{"formula": "a-InGaZnO4 (cooling rate 270 K/ps)", "case": "Ga atom (bonded to 4 O; 3.01 Å from the defect) at interstitial H (charge +1; as a hydroxyl; nearest metals Zn at 2.5 Å, Zn at 2.5 Å, In at 2.7 Å, Ga at 3.0 Å and Ga at 3.0 Å)", "xc": "DFT (r2SCAN)", "remark": "not checked against measurements; a learned potential made the glass; without the cell's charged background, about 0.2 eV higher per unit of positive charge; with the core hole its sign may differ", "initial-state contribution to the Ga 1s binding energy shift from the average over Ga atoms in the defect-free film [eV]": -0.12, "Ga 1s binding energy shift in the initial-state approximation, relative to the same atom without the defect [eV]": 0.14}